{"compound": "orthorhombic MgFeAlO₄", "space_group": "Imma, #74", "system": "neutral Fe-on-Mg antisite defect, 28-atom cell, chemical potentials of the pure elements", "method": "WC", "remark": "doubtful: it includes the strain energy of another functional's geometry", "defect formation energy [eV]": 3.55}
{"compound": "cubic W₃Ge", "space_group": "Pm3̄n, #223", "system": "neutral H at an interstitial site, 32-atom supercell, W-rich conditions", "method": "r2SCAN+SOC", "remark": "doubtful: it includes the strain energy of another functional's geometry", "defect formation energy [eV]": 1.38}
{"compound": "tetragonal Hf₄NbN₄", "space_group": "I4/m, #87", "system": "neutral native N interstitial, 36-atom cell, chemical potentials of the pure elements", "method": "vdW-DF3-opt1", "remark": "doubtful: it includes the strain energy of another functional's geometry", "defect formation energy [eV]": -2.85}
{"compound": "Sn2Si3", "space_group": "I-4m2", "system": "neutral Si vacancy (site 3 of 3), 30-atom cell, Si-rich", "method": "hybrid DFT (HSE06)", "remark": "doubtful: it includes the strain energy of another functional's geometry", "defect formation energy [eV]": 2.23}
{"compound": "Mo8P5", "space_group": "Pm", "system": "neutral P vacancy (site 3 of 5), 26-atom cell, Mo-rich", "method": "SG4", "remark": "doubtful: it includes the strain energy of another functional's geometry", "defect formation energy [eV]": 1.99}
{"compound": "Ta2Ir2AlSb", "space_group": "Fdd2", "system": "neutral Ta-on-Al antisite, 24-atom cell, from the pure elements", "method": "DFT (PBEsol)", "defect formation energy [eV]": 3.08}
{"compound": "RuAuZn2", "space_group": "P4/mmm", "system": "neutral Zn-on-Au antisite, 32-atom cell, from the pure elements", "method": "DFT (r2SCAN)", "defect formation energy [eV]": -0.02}
{"compound": "rhombohedral Sn₂Ge₃SiN₈", "space_group": "R3m, #160", "system": "neutral H at an interstitial site, 28-atom cell, chemical potentials of the pure elements", "method": "DFT (r2SCAN)", "defect formation energy [eV]": 1.70}